With rev-vdW-DF2, we obtain for hexagonal ordered Ge₀.₇₅Si₀.₂₅C in No. 187 (-2% [112̄0] uniaxial strain) a theoretical smallest direct gap of 1.437 eV.

Calculations on Sb2AsS2 in C2/m (+3% biaxial strain in the (100) plane) with MN12-SX yield a theoretical smallest direct gap of 1.018 eV.

Calculations on hexagonal yttrium lithium oxide YLiO₂ in No. 194 with LDA yield a theoretical smallest direct gap of 3.338 eV.

With r2SCAN+D4, we obtain for monoclinic C₂HgN₂Se₂ in No. 14 (-3% [010] uniaxial strain) a theoretical smallest direct gap of 2.559 eV.

Calculations on triclinic C₂H₁₈CdN₂O₁₂S₂ in No. 2 (at 1 GPa) with B3LYP+SOC yield a theoretical smallest direct gap of 6.953 eV.

With GW (G0W0@PBE), we obtain for InAl3P4 in P-4m2 a theoretical smallest direct gap of 2.233 eV.

Calculations on tetragonal ordered Si₀.₃Ge₀.₇ in No. 119 (+0.8% [100] uniaxial strain) with MGGAC yield a theoretical smallest direct gap of 0.931 eV.

With DSH, we obtain for trigonal hafnium tin oxide HfSn₂O₆ in No. 162 a theoretical smallest direct gap of 5.746 eV.

Calculations on monoclinic C₁₈H₁₀Br₂N₂ in No. 14 with HISS yield a theoretical smallest direct gap of 3.268 eV and a hole mass (harmonic mean over directions) of 2.807 m_e.

Calculations on Ca4ZnSe5 in R-3m with HSE06 yield a theoretical smallest direct gap of 2.954 eV.

With vdW-DF-cx, we obtain for Ga2B2P3Sb in R3m (+3% biaxial strain in the (0001) plane) a theoretical smallest direct gap of 0.312 eV.

With M05-2X, we obtain for K2Ga2IBr5 in P1 a theoretical smallest direct gap of 3.957 eV.